an m-Hf0.5Zr0.5O2 (001) slab in vacuum (P21/c, 6 cation layers) (Hf/Zr planar ordering, 2×1 surface supercell, bare, 2 Sc_Hf and 1 V_O per 53 Å² cell, dopants in the outermost cation layer at the face that was at the lower vacuum level before doping) was studied in r²SCAN on r²SCAN+rVV10 geometries (remark: the same calculation in r2SCAN+rVV10 missed its lab check), where its E_seg (vs. film center, < 0 favorable) equals -0.784 eV per Sc.
A recoiling S atom in MoS2 (2H stacking, PKA with 3 bonded Mo, 150-atom cell, 0 K, lattice from r2SCAN+rVV10, launched along [0.7 0.3 -1 0.48] (31° from a bonded neighbour), path 0.8 Å from the S atom 4.4 Å in front, one trajectory with 51.4 eV recoil energy) was studied in DFT-r2SCAN (remark: not checked against measurements), where its maximum potential energy along the trajectory relative to the perfect crystal equals 38.40 eV.
H on Sb's site in AlSb in F-43m (neutral, H relaxed off the site, like an interstitial beside a vacancy, 1e20 defects/cm³) was studied in r²SCAN + T-matrix and Boltzmann transport (remark: this method missed its lab check; rough, as an atom is too loosely held to be harmonic), where its reduction in lattice thermal conductivity at 300 K equals 82 % and its increase in inverse thermal conductivity at 300 K equals 73 m K/kW.
The reaction HF(g) → HF(surface, split or whole) on GaN(0001) with 75% of the surface Ga atoms terminated by OH and 25% by H2O, after adsorption of 3.8 HF/nm² (surface unit cell of 1.05 nm²) was studied in rev-vdW-DF2//r²SCAN+rVV10 (remark: not checked against measurements; a rebuilt layer, which a real surface needn't reach; the polar slab has an unscreened field; the starting surface has a lower form), where its avg. reaction energy, zero to current coverage equals -1.31 eV and its avg. reaction energy, initial coverage 1.9 nm⁻², final coverage as stated equals -1.21 eV.
a Ge vacancy near the interface of SiO2 on relaxed Si0.25Ge0.75(001) (2.1 Å into the Si0.25Ge0.75 from interface 2, at a site bonded to 2 Ge + 2 Si) was studied in DFT-r2SCAN (remark: one site in one model; one charge is only metastable; the carrier is trapped on other atoms nearby; not converged with the cell's size; the same calculation in HSE06 missed its lab check), where its 0/-1 CTL relative to the Si0.25Ge0.75 VBM equals -0.01 eV.
Within DFT-r2SCAN, B on Ta's site in amorphous TaB2 (mean over sites) (remark: not checked against measurements; a learned potential made the glass) is found to have a formation energy of the substitutional atom, bulk B and Ta references of 3.09 eV.
Within ωB97M-V//ωB97X-D3(BJ), the gas-phase ligand exchange GaH2(CH3) + SiH4 → GaH3 + SiH3CH3 is found to have an Eckart tunneling coefficient of the highest-lying transition state at 100 °C of 1.1, an Eckart tunneling coefficient of the highest-lying transition state at 200 °C of 1.1, an Eckart tunneling coefficient of the highest-lying transition state at 300 °C of 1.1 and an Eckart tunneling coefficient of the highest-lying transition state at 400 °C of 1.
near-interface O vacancy in GeO2/Ge(110) (distance to interface 1 = 0.3 Å, in a-GeO2, Ge coordination number 2) was studied in TASK (remark: one site in one model; one charge is only metastable; the carrier is trapped on other atoms nearby; a charge may be bound only by the small cell; the same calculation in HSE06 missed its lab check), where its defect level (-1/-2) above EV of germanium equals -0.62 eV.
Within HSE06 on r²SCAN geometries, a Zn atom (with a share of the trapped electrons; neighbours O at 1.96, 2.00 and 2.05 Å; nearest metal Ga at 2.49 Å; 1.58 Å from the defect) at an O vacancy (charge 0; the missing O was bonded to 2 Ga and 1 Zn; nearest metals Ga at 1.5 Å, Ga at 1.6 Å, Zn at 1.6 Å, Zn at 3.7 Å and Ga at 3.8 Å) in amorphous GaZnO_x (Ga/Zn = 2/1) (remark: such values missed their lab check; a learned potential made the glass) is found to have a ⁶⁷Zn quadrupole coupling constant (C_Q) of -7.7 MHz and an electric field gradient asymmetry parameter of 0.46.
Within DFT-r2SCAN, a substitutional Mo impurity at the Ga site (Mo_Ga) in cubic GaAs (overall spin moment 2 μB when the defect charge is +1, 1 μB when it is 0) (remark: the spin is unsure; such barriers missed their lab check, and real ones can be far lower) is found to have a classical electron trapping barrier from configuration-coordinate potential energy curves, defect charge +1 before capture of 0.15 eV, an Eb (Marcus), electron capture, q = +1 of 0.15 eV, a classical hole trapping barrier from configuration-coordinate potential energy curves, defect charge 0 before capture of 1.63 eV and a Marcus-theory energy barrier to hole capture, initial charge 0 of 1.44 eV.
Within harmonic transition-state theory on rev-vdW-DF2, the reaction AlCpI* → AlI* + (Cp)* on Al/Rh-terminated RhAl(110) (remark: this method missed its lab check on barriers; an adsorbate's ring lies on the surface, and has nearly left its metal) is found to have a lg(k_fwd/s⁻¹) at 200 °C of 10.3, a lg(k_fwd/s⁻¹) at 300 °C of 10.9 and a lg(k_fwd/s⁻¹) at 400 °C of 11.3.
Within HSE06 on r²SCAN geometries, a Zn atom (bonded to 5 O at 1.98 to 2.30 Å) in amorphous In-Ga-Zn oxide (In:Ga:Zn = 3:2:1) (defect-free, quenched sample 5) (remark: such values missed their lab check; a learned potential made the glass) is found to have a ⁶⁷Zn quadrupole coupling constant (C_Q) of 18.7 MHz.
An O atom (bonded to 3 In and 1 Zn; 3.64 Å from the defect) at an O vacancy with one H 3.7 Å away (charge -1; as H on metal; the missing O was bonded to 3 In; the metals nearest to the vacant site are In at 1.9 Å, In at 2.0 Å, In at 2.4 Å, In at 2.7 Å and Zn at 4.0 Å) in amorphous InZnO_x (In/Zn = 5/1) was studied in LAK on r²SCAN geometries (remark: such values missed their lab check; a learned potential made the glass; the structure isn't a minimum in HSE06; it may ionize in a larger cell; metals trap two of the electrons, and in HSE06 such forms are almost never as stable as charge +1), where its ¹⁷O C_Q equals -2.65 MHz.
Within r²SCAN+rVV10 on rev-vdW-DF2 geometries, an ordered monolayer of the phosphonic acid C7H9O3P (R-PO(OH)2 → RPO3H* + H*, R = benzyl, H* on a surface anion) on bare anatase TiO2(101) (2.58 molecules per nm², 1 per cell) (remark: not checked against measurements; protons moved, so the layer isn't quite the equation's product) is found to have a ΔE_rxn per molecule (vs uncoated surface + gas, negative if favourable) of -2.86 eV.
Within ωB97M-V/SMD//B3LYP-D4, wet HF etching of the Si–O bond in Si(CH3)2–O of the cyclic organosilicate low-k model Si(CH3)2O(SiH2O)3, aqueous (plus 3 explicit H2O, etchant conc. 1 M, proceeding associatively) (remark: this method missed its lab check) is found to have a ΔG‡ component at 25 °C from the electronic energy in vacuum of 41.3 kJ/mol, a solvation contribution to the Gibbs free energy of activation (implicit solvent, 25 °C) of -18.6 kJ/mol, a contribution of the zero-point energy change to the free energy of activation at 25 °C of 14.8 kJ/mol, a ΔH‡_thermal (25 °C, excl. ZPE) of -2.2 kJ/mol and a −TΔ‡S (25 °C) of 60.0 kJ/mol.
a free-standing (100) film of 8 cation layers cut from rock salt (Fm-3m) MgO (2×2 cell, with 4 HF taken up on each face per 35 Å² cell) was studied in one-shot HSE06 on r²SCAN+rVV10 orbitals and geometries (remark: not checked against measurements), where its surface energy per unit area (mean of both faces, relative to the crystal and free HF at 0 K) equals -1.85 J/m2, its E_rel (ref. bulk Fm-3m rock salt + free HF, T = 0 K) equals -253.5 meV per cation and its binding energy per adsorbed HF relative to the pristine film (negative for favorable binding) equals -1.550 eV.
Zn on In's site in bixbyite In2O3 in Ia-3 (C2-symmetric In site, neutral, 1 unpaired electron, 1e20 defects/cm³, 300 K, relaxation-time approximation) was studied in r²SCAN + T-matrix and Boltzmann transport (remark: this method missed its lab check; leaves out scattering by the defect's spin or reorientation; the change in the bonds probably reaches beyond the atoms calculated; sensitive to a small gap between the defect's levels), where its upper cutoff frequency for 50% of the cumulative phonon thermal conductivity equals 1.5 THz and its phonon mean-free-path threshold below which 50% of heat conduction occurs equals 130 nm.
A surface N atom (bonded to 5 Ta, and to Ti of the adsorbate; 0.6 Å below the adsorbate-free surface's top heavy atom) beside intact adsorbed TiCl4 on structurally distorted (100)-oriented cubic TaN with a bare surface (surface coverage 0.65 nm⁻²) was studied in PBEsol ΔSCF on r²SCAN+rVV10 geometries (remark: its lab check passed, but had no case like this; the thin slab distorts; the surface is metastable, as it has a lower form; the slab is probably too thin, so it may be 0.4 eV off), where its N 1s binding energy (referenced to the Fermi level, calibrated to one measured line) equals 398.34 eV and its N 1s relative binding energy (substrate line set to zero) equals -0.30 eV.
Na diffusing by the vacancy mechanism in cubic OsAl in #221 (Al-substitutional, in a pair with V_Al, rich limits at Δμi = 0 or zero vacancy formation energy, whichever is reached first, without other compounds) was studied in RPBE on r²SCAN geometries (remark: the same calculation in r2SCAN missed its lab check; a lower, disordered structure isn't counted; diffusion in real samples may be far faster), where its activation energy of diffusion with equilibrium vacancies, Os-rich equals 4.65 eV and its activation energy of diffusion with equilibrium vacancies, Al-rich equals 5.38 eV.
Within DFT-PBEsol, the band of the Si-O stretch of OH bonded to Si (mixed with the bend of OH bonded to Si; motion of the slab's own bonds; the higher in wavenumber of 2 such; 2 modes per cell) at the reacting site before the step O-H* + MoO2Cl2 → O-MoO2Cl* + HCl on Si0.5Ge0.5(100), with OH on each dimer's Si and H on its Ge, on alternate sides of the row (1.2 nm² cell) (remark: one random arrangement of the alloy) is found to have an ω_harm (intensity-weighted mean) of 856 cm^-1.
the gas-phase reaction GeMe3(Me-amd) → GeMe3 + Me-amd (Me-amd: N,N'-dimethylacetamidinato) was studied in a collision-limit estimate on CCSD(T)//PBE0-D3(BJ) (remark: not checked against measurements; the program warned about an electronic state), where its common logarithm of an upper bound on the high-pressure-limit rate constant in s⁻¹ at 200 °C equals -17.1, its common logarithm of an upper bound on the high-pressure-limit rate constant in s⁻¹ at 300 °C equals -10.6 and its common logarithm of an upper bound on the high-pressure-limit rate constant in s⁻¹ at 400 °C equals -6.0.
Within rev-vdW-DF2, the reaction WH2Cp2(g) + 26 O3(g) → W(s) + 10 CO2(g) + 26 O2(g) + 6 H2O(g) (remark: this method missed its lab check, putting depositions too far uphill) is found to have an E_elec(products) − E_elec(reactants) of -89.52 eV, a reaction free energy ΔG(T = 200 °C, pi = 1 bar for each gas) of -99.32 eV, a reaction free energy ΔG(T = 300 °C, pi = 1 bar for each gas) of -101.50 eV and a reaction free energy ΔG(T = 400 °C, pi = 1 bar for each gas) of -103.62 eV.
a single Ag atom adsorbed on clean TaC(100) was studied in RPBE (remark: the same calculation in r2SCAN+rVV10 missed its lab check on barriers), where its lowest-barrier direction's hop activation energy equals 0.032 eV.
Within DFT-r2SCAN, a Si dangling bond (backed by three Si, a centre of the Pb family) with added H near the interface of SiO2 layer on Si(001) (model no. 2) (depth in Si = 1.1 Å, relative to interface 1) (remark: one site in one model; this method missed its lab check) is found to have a Si–H separation at charge state 0 of 1.485 Å, a harmonic-approximation Si-H stretch wavenumber ν̃ at q = 0 of 2211 cm^-1, an anharmonic Si-H stretch wavenumber, charge state 0 of 2145 cm^-1, a harmonic Si-D stretch wavenumber at charge state 0 of 1591 cm^-1 and an anharmonic Si-D stretching frequency, charge state 0 of 1556 cm^-1.
The recoil ejection of As from the surface of bare (110)-oriented In0.5Ga0.5As surface (kick 25° from the outward normal at a random open azimuth to the As atom, which has 2 As-In and 1 As-Ga bonds to the surface and is outermost, 1.46 nm² cell at 0 K) was studied in DFT-r2SCAN (remark: not checked against measurements), where its single-point removal energy of neutral As with no geometry optimization equals 5.22 eV.
Within optB86b-vdW on r²SCAN geometries, Mg diffusing by the vacancy mechanism in cubic ScAl in #221 (replacing aluminum, with an aluminum-site vacancy as its partner) (remark: not checked against measurements; the whole cell distorts, so it may depend on the cell's size; an upper bound; activation energies built on it missed their lab check) is found to have a barrier to long-range 3D migration of 2.62 eV and a peak energy of the highest impurity–vacancy exchange step, measured from the most strongly bound impurity–vacancy pair of 2.22 eV.
Within DFT-HSE06, a Si vacancy (V_Si) in zircon (ZrSiO4) (overall spin moment 2 μB when the defect charge is 0, 1 μB when it is -1) (remark: the same atoms are lower as another defect; such barriers missed their lab check, and real ones can be far lower) is found to have an Eb (Marcus), electron capture, q = 0 of 1.26 eV, a classical hole trapping barrier from configuration-coordinate potential energy curves, defect charge -1 before capture of 0.28 eV and a Marcus-theory energy barrier to hole capture, initial charge -1 of 0.11 eV.
CH2 on the (111) surface of iridium precovered with 7.8 chlorine atoms per nm² (1.03 nm² surface supercell) was studied in optB88-vdW//rev-vdW-DF2 (remark: the same calculation in rev-vdW-DF2 missed its lab check on clean surfaces; the layer rearranges into a higher form than its reference, and a lower one may exist; an adsorbed state may be short-lived; the search may have missed a lower arrangement of the layer), where its change in adsorption energy relative to the clean surface (positive = weaker binding) equals 0.68 eV.
An O atom (bonded to 1 Ga and 2 Zn; to 1 Ga and 3 Zn without the defect; 3.34 Å from the defect) at an O vacancy (charge +2; the missing O was bonded to 1 In, 2 Ga and 1 Zn; nearest metals Ga at 2.1 Å, Ga at 2.3 Å, In at 2.7 Å, Ga at 3.0 Å and Zn at 3.0 Å) in amorphous oxide with a metal composition of In:Ga:Zn = 2:1:1 was studied in DFT-r2SCAN (remark: such values missed their lab check; a learned potential made the glass; includes a lasting rearrangement of the glass), where its ¹⁷O C_Q equals 5.49 MHz and its electric field gradient asymmetry parameter equals 0.44.
Within DFT-HSE06, H interstitial near the amorphous Al2O3/amorphous Si3N4 interface (host a-Si3N4, depth from interface 2: 2.3 Å, bonded neighbors: 1 N at q = +1, 1 Al and 1 Si at q = -1) (remark: one site in one model; the H stays a proton, with its electrons on the stack's own atoms; its depth differs with its charge; this method missed its lab check) is found to have an effective Hubbard correlation energy U of the defect at charge 0 of -3.53 eV.
Within PBEsol ΔSCF on r²SCAN+rVV10 geometries, an N atom (bonded to 2 H and C) of intact adsorbed aniline on pristine Pt(111) (surface coverage 0.94 nm⁻²) (remark: its lab check passed, but had no case like this) is found to have a N 1s binding energy (referenced to the Fermi level, calibrated to one measured line) of 399.27 eV.
An ordered monolayer of the phosphonic acid C10H6F17O3P (R-PO(OH)2 → RPO3* + H2, R = 1H,1H,2H,2H-perfluorodecyl) on pristine Co(0001) was studied in BEEF-vdW on rev-vdW-DF2 geometries (remark: this kind of calculation missed its lab check), where its grafting density giving the lowest per-molecule energy (of 2.72, 3.17 and 3.81) equals 2.72 molecules/nm².